Simulation summary

am-SiO<sub>2</sub> with a surface OH concentration of 4.1 per nm², C atom (in a molecule with no bond to the surface; bonded to 3 H and C) of intact adsorbed BuOH, coverage 0.69 per nm²; r²SCAN on r²SCAN+rVV10 geometries (remark: one small patch, and a learned potential made the glass; the surface is metastable, as it has a lower form); ground-state Bader charge of C: -0.04 e; C Bader charge (core-hole state, incl. hole charge): -1.08 e; extra electrons in the adsorbate's Bader volumes with the core hole relative to the ground state (overestimate of charge transfer): 0.06
two-atom system of uncharged Mo and Ta in free space, lowest electronic state found, head-on collision, by centre-of-mass energy; scalar-relativistic LDA (remark: not checked against measurements); minimum internuclear distance at a collision energy of 300 eV: 0.929 Å; minimum internuclear distance at a collision energy of 1000 eV: 0.704 Å; minimum internuclear distance at a collision energy of 3000 eV: 0.520 Å
a-Si<sub>3</sub>N<sub>4</sub> slab terminated by NH<sub>2</sub> (4.3 nm⁻²) and NH (4.3 nm⁻²), reaction N-H* + Ru(dmbd)(CO)3 → N-Ru(CO)3(dmbd·H)* (Ru(dmbd)(CO)3 = tricarbonyl(2,3-dimethylbutadiene)ruthenium), 1.16 nm² cell, gas at 10 Pa; transition-state theory on r²SCAN+rVV10 (remark: this method missed its lab check on sticking probabilities; a lower path may exist; its edge-sharing tetrahedra may be unusually reactive; one patch of a glass that a learned potential made; the slab has a lower form; with estimated vibrations); log10 A (s⁻¹), reaction from the adsorbed state, 250 °C: 13.6; log10 of the forward rate constant from the adsorbed state (s⁻¹) at 250 °C: -4.1
Er-doped wurtzite GaN with Er on 4.17% of cation sites, stress-free, one quasi-random Ga46Er2N48 cell, single domain; r²SCAN+rVV10 (remark: not checked against measurements); piezoelectric coefficient e<sub>33</sub>: 0.89 C/m²; piezoelectric coefficient e<sub>31</sub>: -0.46 C/m²; piezoelectric coefficient e<sub>15</sub>: -0.32 C/m²; effective e<sub>31</sub> of a clamped film: -0.71 C/m²
gas-phase reaction CoCp(C2H4)2 + H2 → CoH(C2H4)2 + CpH; CCSD(T)//PBE0-D3(BJ) (remark: not checked against measurements; a ground state's spin is unsure; a large T1 diagnostic); ΔH(298 K) of reaction: 227.7 kJ/mol
gas-phase ion-pair dissociation e⁻ + AlF<sub>2</sub>Br → AlFBr⁺ + F⁻ + e⁻; r²SCAN-D4//ωB97X-D3(BJ) (remark: not checked against measurements); thermochemical onset at 0 K: 11.32 eV
the gas-phase reaction Sn(OiPr)2 → Sn(OH)(OiPr) + propene; ωB97M(2)//PBE0-D3(BJ) (remark: not checked against measurements); ΔH(298 K) of reaction: 62.1 kJ/mol
the reaction CH3N(CH)CH* → CH3NCH* + CH* on Ir(111); harmonic transition-state theory on optB88-vdW//rev-vdW-DF2 (remark: the same calculation in rev-vdW-DF2 missed its lab check on barriers); lg(k<sub>fwd</sub>/s⁻¹) at 200 °C: 3.6; lg(k<sub>fwd</sub>/s⁻¹) at 300 °C: 5.2; lg(k<sub>fwd</sub>/s⁻¹) at 400 °C: 6.4; log10 of the reverse rate coefficient in s⁻¹ per surface site at 300 °C, for unit coverages of the reacting species: -0.6
cubic SrTiO<sub>3</sub>, substitutional Cr on the Sr site; DFT (r2SCAN); nearest-neighbour distance d<sub>NN</sub> of Cr (neighbour: O), charge +4: 1.54 Å; chromium displacement from the lattice site in the +4 charge state: 1.19 Å; nearest-neighbour distance d<sub>NN</sub> of Cr (neighbour: O), charge +3: 1.54 Å; chromium displacement from the lattice site in the +3 charge state: 1.15 Å; nearest-neighbour distance d<sub>NN</sub> of Cr (neighbour: O), charge +1: 1.89 Å; chromium displacement from the lattice site in the +1 charge state: 1.05 Å
the reaction HCN* → CH* + N* on Si-terminated TiSi(210) (axes b < c < a); harmonic transition-state theory on optB88-vdW//rev-vdW-DF2 (remark: the same calculation in rev-vdW-DF2 missed its lab check on barriers); lg(k<sub>fwd</sub>/s⁻¹) at 200 °C: 4.4; lg(k<sub>fwd</sub>/s⁻¹) at 300 °C: 5.9; lg(k<sub>fwd</sub>/s⁻¹) at 400 °C: 7.0; log10 of the reverse rate coefficient in s⁻¹ per surface site at 300 °C, for unit coverages of the reacting species: -0.5; reactive sticking coefficient at 300 °C (log10): 0.0
Si–N bond cleavage in Si(NHSiH<sub>3</sub>)<sub>3</sub>-NH<sub>2</sub> (a silicon nitride cluster model) by OH⁻ with N(CH<sub>3</sub>)<sub>4</sub>⁺ in aqueous solution, 3 further explicit waters, etchant at 1 mol/L, its parts already together, associative path; r²SCAN-D4/SMD//B3LYP-D4 (remark: this method missed its lab check; the change with temperature is unreliable; ωB97M-V's Si-N barriers are far below those from measured etch rates); log₁₀(k<sub>TST</sub>/s⁻¹) per bond (80 °C, [preassociated etchant] = 1 M): 3.9
diamond cubic Si in Fd-3m, interstitial Si, charge -1, spin 1/2, about C2v symmetry, nucleus: Si with 4 Si at 2.29 to 2.46 Å, part of the defect and with the most spin, mean of 2 alike; PBEsol on HSE06 geometries (remark: probably depends on the cell's size; sensitive to the k-mesh); N↑ − N↓ in the atom's Voronoi cell: 0.097 electrons